Computed values

Formula, Symmetry, System, Theory, Calculated band-gap energy [eV], lab value
Ta2Fe3Mn, R-3m, -, r2SCAN+rVV10, 0.0, -
Cu2As, Fm-3m, -, hybrid DFT (HSE06), 0.0, -
Cs2Na2HgSb2, R-3m, on the lattice of Cs2Na2HgAs2, DD-PBE0, 1.9, -
monoclinic HgSeSnTe, "Cm, no. 8", -, DFT-PBEsol, 0.3, -
orthorhombic tridymite (O2Si), "C2221, no. 20", -, PBEsol0, 8.1, "O2Si (quartz, P3121): band gap 9.0 eV (approximate)"
trigonal SnTe, "P3m1, no. 156", -, rev-vdW-DF2, 0.0, "SnTe (rock salt): band gap 0.18 eV (300 K, direct)"
rhombohedral F2HK, "R-3m, no. 166", -, DD-r2SCANH, 13.3, -
IrBiP, P21/c, -, hybrid DFT (HSE06), 0.5, -